Calculated properties

HSE06 on r²SCAN+rVV10 geometries run on polar orthorhombic (space group No. 29) HfO2 with Al on 6.25% of cation sites, compensating V_O on 1.56% and uncompensated V_O on 1.56% of O sites, stress-free, one quasi-random Hf30Al2O62 cell, uniform polarization reversal through the tetragonal structure (remark: the tetragonal structure is distorted) finished: calculated energy band gap (at the transition state) = 2.10 eV
optB88-vdW//rev-vdW-DF2 run on Langmuir–Hinshelwood step Al(CH3)2* + WF6* → Al(CH3)2F* + WF5* on W(110) (remark: this method puts whole depositions too far uphill; an adsorbed state has a lower form, perhaps behind a barrier; a bond is so stretched that an adsorbate may be little more than its pieces) finished: surface reaction energy ΔE, each adsorbate in its own cell = -2.32 eV
r²SCAN ΔSCF on r²SCAN+rVV10 geometries run on hydroxylated wurtzite ZnO(0001) with a bridging OH density of 5.6 × 10¹⁴ cm⁻², Cl atom (bonded to Mo, and to Zn of the surface; Cl-Mo 2.48 Å, Cl-surface Zn 2.42 Å) of intact adsorbed MoO2Cl2, coverage 0.92 per nm² (remark: its lab check passed, but had no case like this; the slab has an unscreened polarization field; partly dissociated, with a bond stretched by over 18%; the slab's own field lowers the top's lines by roughly 0.2 eV against the substrate's; a bond of the surface opens) finished: E_B(Cl 2p3/2) (adsorbate-free surface E_vac = 0, calibrated to one experimental line) = 202.45 eV
RPBE on r²SCAN geometries run on Al atom dissolved interstitially in amorphous Ir45Ta55, relaxed from the largest voids, mean over sites (remark: not checked against measurements; a learned potential made the glass) finished: E_sol vs. bulk Al = -0.49 eV, solution energy at the saddle point of the lowest-barrier hop, relative to bulk Al = 0.89 eV
r²SCAN+rVV10 run on single V atom on free-standing monolayer 1H-MoS2 with a single Mo vacancy, where it lands (remark: this method missed its lab check) finished: absolute out-of-plane displacement from the sheet mid-plane = 2.11 angstrom
DD-RSH-CAM run on B-tantalum pentoxide, Ag replacing Ta (remark: less sure for a partly filled d or f shell) finished: ε(3+/2+) − E_v = 1.95 eV, E_c − ε(3+/2+) = 3.70 eV, ε(2+/2−) − E_v = 2.11 eV, E_c − ε(2+/2−) = 3.54 eV, ε(2−/3−) − E_v = 2.29 eV, E_c − ε(2−/3−) = 3.37 eV
HSE06 at r²SCAN's lattice run on AlN (aluminum nitride), Hf replacing Al adjacent to the N self-interstitial, charge -2, Cs symmetry, local vibrational mode: the highest of 3 finished: harmonic vibrational frequency (72-site supercell, single k-point) = 1073 cm-1
rev-vdW-DF2 run on CH3N(C)CH2(ads) → CH3N(C)CH(ads) + H(ads) on the Ru(0001) surface (remark: not checked against measurements) finished: surface reaction energy ΔE, each adsorbate in its own cell = -0.03 eV
r²SCAN+rVV10 run on HfO2 in the polar orthorhombic Pca2_1 structure with Zr replacing 25% of the cations, the dopants filling adjacent (001) cation planes of the polar phase in turn, stress-free, Hf24Zr8O64 cell finished: V/N_cation = 33.30 Å³, ⟨δ_polar⟩ of the anions from fluorite sites = 0.287 angstrom
LDA run on wurtzite ZnO with Cd on 33.3% of the cation sites, stress-free, one quasi-random Zn32Cd16O48 cell (remark: not checked against measurements) finished: cell parameter a = 3.307 angstrom, unit-cell dimension along the c axis = 5.306 angstrom
PBEsol on r²SCAN geometries run on GaN (gallium nitride) [P63mc, hexagonal], zinc on the gallium site at the (10-10) inversion domain boundary (IDB*), charge -1 (remark: not checked against measurements) finished: segregation energy at the site closest to the fault plane (negative = bound) = -0.055 eV
B3LYP-D4/C-PCM with no outer waters run on [MoOCl2(OH)(H2O)2] in water, distorted octahedral, doublet finished: oxygen–hydrogen bond length for the most positive hydrogen = 0.974 angstrom, zero-point energy = 178.0 kJ mol⁻¹, CN_Mo = 6
transition-state theory on r²SCAN+rVV10 run on amorphous Si2N2O with 1.7 NH2, 3.4 OH and 3.4 NH per nm², MoCl5 adsorbed on a full inhibitor layer of (dimethylamino)trimethylsilane (bound by SiMe3(NMe2) + H* → SiC3H9* + C2H7N; 2.5 per nm²), 1.18 nm² cell, gas at 10 Pa (remark: not checked against measurements; one patch of a glass that a learned potential made; the slab has a lower form; with estimated vibrations) finished: lg θ_eq for molecular adsorption at 400 °C, with no reactions considered = -9.2
LDA run on vacancy-compensated Sc-doped Pca2₁ HfO2, Sc on 6.25% of cation sites and vacancies on 1.56% of O sites, (001) film at +1% biaxial strain, one quasi-random Hf30Sc2O63 cell, single domain, axis 1 the long one and 3 along the polarization as counted from fluorite (remark: not checked against measurements) finished: e33 = -1.59 C/m2, e31 = -1.47 C/m2, e32 = -1.32 C/m2, e15 = -0.25 C/m2, e24 = 0.61 C/m2
rev-vdW-DF2 run on atomic O on Cp-precovered Rh(111) (1.9 Cp/nm²), 1.57 nm² cell finished: minimum adsorbate–surface O–Rh distance = 2.01 angstrom
PBE0-D3(BJ)//ωB97X-D3(BJ) run on reaction SiH2(CO)(g) → SiH2(g) + CO(g) (remark: not checked against measurements) finished: bond cleavage energy at 0 K = 1.35 eV
scalar-relativistic r²SCAN run on an isolated pair of neutral Cu and Mo atoms, lowest electronic state found, head-on collision, by centre-of-mass energy (remark: not checked against measurements) finished: classical turning point at 1 eV = 1.838 angstrom, classical turning point at 3 eV = 1.722 angstrom, classical turning point at 10 eV = 1.521 angstrom, classical turning point at 30 eV = 1.295 angstrom, classical turning point at 100 eV = 1.036 angstrom, classical turning point at 300 eV = 0.812 angstrom
RPBE on r²SCAN geometries run on Ta-site W in amorphous Ru50Ta50, mean over sites (remark: not checked against measurements; a learned potential made the glass; only 2 sites gave a value) finished: energy of substitution with W and Ta chemical potentials taken from the bulk elements = 0.67 eV
r²SCAN+rVV10 run on low-k organosilicate glass (SiCOH) with a 1:3 CH3:Si ratio (Si30C10O55H30 supercell), reaction Si-O + H2O → Si-OH + H-O of one molecule with one Si-O bond, at one 1.6 Å bond picked as typical, with the attacked Si bonded to 4 O, and the leaving O to 2 Si at an angle of 164° to the bond, at the transition state (remark: the glass is a bond-switching model; a higher saddle may lie on the way) finished: net Bader charge of the silicon atom under attack = 3.27 e, net Bader charge on the departing O = -1.54 e, atoms-in-molecules (AIM) net charge of the molecule's oxygen = -1.38 e, net atomic charge of the transferred H from Bader analysis = 0.66 e
RPBE on rev-vdW-DF2 geometries run on one Sn atom on suspended single-layer 1H-TaS2 with one O substituting for S on the upper side (remark: the same calculation in r2SCAN+rVV10 missed its lab check) finished: binding energy at the most stable site, relative to the free atom (positive = bound) = 3.10 eV, E_TS (through-sheet penetration, free atom = 0) = 2.30 eV, relative energy of the deepest site (zero: adatom on pristine sheet) = 0.02 eV, energy at the top of the pass-through path measured from the adatom state on the pristine monolayer = 5.42 eV
B2GP-PLYP-D3(BJ)//ωB97X-D3(BJ) run on I-atom loss on electron ionization of gaseous TaO2I (products: TaO2⁺ + I + 2 e⁻) (remark: not checked against measurements) finished: thermodynamic threshold (T = 0 K) = 11.86 eV
transition-state theory on r²SCAN+rVV10 run on single Rh adatom on a pseudomorphic Rh overlayer one atomic layer thick on Cu(111) (remark: not checked against measurements; the slab's magnetism may be an artefact; the added element's arrangement is assumed; the prefactor is assumed, and may be tenfold off) finished: adatom hop rate per path along the easy diffusion direction at 25 °C = 1.6e+11 s⁻¹
LC-ωPBE-D3(BJ)/SMD//B3LYP-D4 run on HF-assisted hydrolysis of the Si–N bond in the silicon nitride cluster model SiF3-NHSiH3 in aqueous solution, 3 further explicit waters, etchant at 1 mol/L, associative path (remark: this method missed its lab check; no saddle was found, so a constrained structure stands in for it) finished: G(TS3, Si-N breaking) − ΣG(isolated reactants) at 25 °C = 6.4 kJ mol⁻¹
scalar-relativistic r²SCAN run on an isolated pair of neutral Mn and Rb atoms, lowest electronic state found finished: highest occupied one-electron energy level at an internuclear separation of 0.6 Å = -5.62 eV, highest occupied one-electron energy level at an internuclear separation of 0.7 Å = -4.89 eV, highest occupied one-electron energy level at an internuclear separation of 0.8 Å = -5.50 eV, highest occupied one-electron energy level at an internuclear separation of 0.9 Å = -5.61 eV, highest occupied one-electron energy level at an internuclear separation of 1 Å = -4.79 eV, highest occupied one-electron energy level at an internuclear separation of 1.1 Å = -4.25 eV
HSE06 on r²SCAN+rVV10 geometries run on zinc and titanium co-doped GaN, hexagonal BN-like polymorph with planarity enforced, 12.5% and 12.5% of cation sites respectively, stress-free, one quasi-random Ga36Zn6Ti6N48 cell (remark: not checked against measurements) finished: energy difference from the wurtzite phase, E − E_wurtzite = 335.7 meV per formula unit
r²SCAN + transition-state theory run on O-vacancy defect in amorphous InGaZnO4, 168-atom sample no. 6 (remark: a learned potential made the glass; not checked against measurements) finished: activation energy of diffusion for the defect in the +2 charge state, 100–400 °C = 1.25 eV, Arrhenius pre-exponential of the diffusivity as log10(D_0 in cm²/s), q = +2, T = 100–400 °C = -1.7
r²SCAN on r²SCAN+rVV10 geometries run on hydroxylated m-HfO2(-111) with terminal and bridging OH coverages of 2.3 and 2.3 nm⁻², surface O atom (bonded to 3 Hf, and to O of the adsorbate; 1.3 Å below the adsorbate-free surface's top heavy atom) beside adsorbed atomic O, coverage 0.76 per nm² finished: Bader atomic charge q(O) in the electronic ground state = -0.79 e
r²SCAN-D4//ωB97X-D3(BJ) run on gas-phase dissociative ionization e⁻ + InMe2(SMe) → InMe(SMe)⁺ + CH3 + 2 e⁻ (remark: not checked against measurements) finished: thermodynamic threshold (T = 0 K) = 8.78 eV
binary-encounter-Bethe (BEB) theory on Hartree-Fock orbitals with an ωB97M-V threshold run on gaseous CrCp2, name: bis(cyclopentadienyl)chromium (remark: not checked against measurements; Hartree-Fock's electronic state may differ from DFT's) finished: electron-impact ionization rate constant (Maxwellian EEDF, T_e = 2 eV) = 1.5e-15 m³/s, electron-impact ionization rate constant (Maxwellian EEDF, T_e = 3 eV) = 7.8e-15 m³/s, electron-impact ionization rate constant (Maxwellian EEDF, T_e = 5 eV) = 4e-14 m³/s, electron-impact ionization rate constant (Maxwellian EEDF, T_e = 10 eV) = 1.8e-13 m³/s
r²SCAN+rVV10 run on polar o-ZrO2 co-doped with cation-site Y (3.12%) and anion-site F (1.56%), stress-free, one quasi-random Zr31YO63F cell finished: average Bader charge of Y = 2.26 e, average Bader charge of Zr = 2.69 e, average Bader charge of O = -1.35 e, average Bader charge of F = -0.82 e
LDA on r²SCAN+rVV10 geometries run on a free-standing (101) film of 8 cation layers cut from polar orthorhombic (Pca21) Hf0.5Zr0.5O2, polar axis c, Hf and Zr in alternate planes, with 1 × (O²⁻ added on the positive face and O²⁻ taken off on the negative face) per 37 Å² cell (remark: not checked against measurements) finished: total energy of the corresponding bulk phase relative to the bulk m-phase (P21/c) = 43.3 meV per cation
harmonic transition-state theory on rev-vdW-DF2 run on the reaction Mo(NH3)Cl3* → Mo(NH3)Cl2* + Cl* on Mo/N-terminated β-Mo2N(001) (remark: this method missed its lab check on barriers) finished: lg(k_fwd/s⁻¹) at 200 °C = 12.3, lg(k_fwd/s⁻¹) at 300 °C = 12.3, lg(k_fwd/s⁻¹) at 400 °C = 12.4, log10 of the reverse rate constant in s⁻¹ at 300 °C, per site at unit coverages = 10.0